Within rVV10, AgZnCl3 (Cmc2_1, No. 36) (remark: doubtful) is found to have an orientationally averaged effective hole mass (harmonic average) of 2.655 m_e. Within r2SCAN meta-GGA, Mg2Al3GaO8 (R-3m) (remark: doubtful) is found to have an orientationally averaged effective hole mass (harmonic average) of 2.168 m_e. Within TASK, NaCl2F (P4/mmm, No. 123) is found to have an orientationally averaged effective hole mass (harmonic average) of 1.717 m_e. Sr2SnPbO6 (Cm) was studied in r2SCAN meta-GGA (remark: doubtful), where its orientationally averaged effective hole mass (harmonic average) equals 1.791 m_e. Within DFT-LDA, Rb2K3NaF6 (C2, No. 5) (remark: doubtful) is found to have an orientationally averaged effective hole mass (harmonic average) of 3.789 m_e. Within HSEsol, Ba2SnPbO6 (C2/m, No. 12) (remark: doubtful) is found to have an orientationally averaged effective hole mass (harmonic average) of 0.601 m_e. RbY2AgS4 (P-6m2, No. 187) was studied in BEEF-vdW, where its orientationally averaged effective hole mass (harmonic average) equals 1.558 m_e. Within TASK, KNaIn2I2Br2 (P2/m) is found to have an orientationally averaged effective hole mass (harmonic average) of 1.012 m_e. Ba2CaB2Se4O2 (P-1, No. 2) was studied in r2SCAN meta-GGA (remark: doubtful), where its orientationally averaged effective hole mass (harmonic average) equals 1.651 m_e. Within r2SCAN meta-GGA, NaAg2ScCl6 (R3) (remark: doubtful) is found to have an orientationally averaged effective hole mass (harmonic average) of 2.981 m_e. Within r²SCAN+D3(BJ), SnSi2P3 (P1, No. 1) is found to have an orientationally averaged effective hole mass (harmonic average) of 0.367 m_e, a highest Γ-point phonon frequency of the simulation cell of 519.2 cm^-1 and a ΔE_mix vs. R3m SiP and R3m SnP of 22.12 meV per atom. Within DFT-LDA, LaBr2I (Cmcm, No. 63) (remark: doubtful: it relaxed to a cell whose proportions differ from the given one's by over 8%) is found to have an orientationally averaged effective hole mass (harmonic average) of 0.681 m_e. Within DFT (PBEsol), Na4CdN2 (R-3m) (remark: doubtful: the gap is so narrow that the bands may be inverted) is found to have an orientationally averaged effective hole mass (harmonic average) of 2.412 m_e. MgAl2Se4 (I-42m, No. 121) was studied in r2SCAN meta-GGA, where its orientationally averaged effective hole mass (harmonic average) equals 1.051 m_e. KGeP (R3m, No. 160) was studied in r2SCAN meta-GGA, where its orientationally averaged effective hole mass (harmonic average) equals 0.411 m_e. Within DFT (PBEsol), Ga2AlP2N (Imm2, No. 44) is found to have an orientationally averaged effective hole mass (harmonic average) of 0.445 m_e. Within r²SCAN+rVV10, ScInAl2N4 (R-3m, No. 166) is found to have an orientationally averaged effective hole mass (harmonic average) of 0.694 m_e. Ca2Cu4Te3Se (Cm) was studied in DFT-LDA, where its orientationally averaged effective hole mass (harmonic average) equals 0.202 m_e. CsPbTlCl6 (P312, No. 149) was studied in DFT-LDA (remark: doubtful: it relaxed to a cell whose proportions differ from the given one's by over 8%), where its orientationally averaged effective hole mass (harmonic average) equals 2.755 m_e, its G_VRH equals 2.61 GPa, its Young's modulus (Voigt–Reuss–Hill average) equals 7.32 GPa, its single-crystal elastic constant C11 equals 27.27 GPa, its single-crystal elastic constant C12 equals 24.02 GPa and its single-crystal elastic constant C13 equals 10.44 GPa. Li2BaCaAs2 (P-3m1) was studied in DFT (PBEsol), where its orientationally averaged effective hole mass (harmonic average) equals 0.175 m_e, its G_VRH equals 33.14 GPa, its Young's modulus (Voigt–Reuss–Hill average) equals 79.20 GPa, its single-crystal elastic constant C11 equals 94.07 GPa and its single-crystal elastic constant C12 equals 19.07 GPa. Rb2AuI (R3m) was studied in DFT (PBEsol) (remark: doubtful), where its orientationally averaged effective hole mass (harmonic average) equals 4.957 m_e. LiBeP (R-3m, No. 166) was studied in r2SCAN meta-GGA, where its orientationally averaged effective hole mass (harmonic average) equals 0.345 m_e. Rb3AgI4 (Cmmm, No. 65) was studied in TASK (remark: doubtful), where its orientationally averaged effective hole mass (harmonic average) equals 2.936 m_e. Within rVV10, silver bismuth tungstate (AgBiW2O8) (P-1, No. 2) is found to have an orientationally averaged effective hole mass (harmonic average) of 1.816 m_e. Within r2SCAN meta-GGA, SrMg3SnN4 (Cm, No. 8) (remark: doubtful) is found to have an orientationally averaged effective hole mass (harmonic average) of 1.203 m_e. Within HSE06 hybrid DFT, RbPCl3F (P1, No. 1) (remark: doubtful) is found to have an orientationally averaged effective hole mass (harmonic average) of 4.818 m_e. Li2PbGeTe4 (I-42m, No. 121) was studied in rev-vdW-DF2, where its orientationally averaged effective hole mass (harmonic average) equals 0.382 m_e. Within vdW-DF2, Mg4CdSSe4 (Imm2, No. 44) is found to have an orientationally averaged effective hole mass (harmonic average) of 0.482 m_e. Within r2SCAN meta-GGA, Y2ScInN4 (R3m, No. 160) (remark: doubtful) is found to have an orientationally averaged effective hole mass (harmonic average) of 0.445 m_e. Ba3GeO (Imma, No. 74) was studied in r2SCAN meta-GGA (remark: doubtful: the gap is so narrow that the bands may be inverted), where its orientationally averaged effective hole mass (harmonic average) equals 0.188 m_e. Within r2SCAN meta-GGA, Ge5SSe2Te2 (R3m, No. 160) (remark: doubtful: the gap is so narrow that the bands may be inverted) is found to have an orientationally averaged effective hole mass (harmonic average) of 0.384 m_e. Within r2SCAN meta-GGA, K2AlInO4 (P2/m, No. 10) (remark: doubtful) is found to have an orientationally averaged effective hole mass (harmonic average) of 1.486 m_e.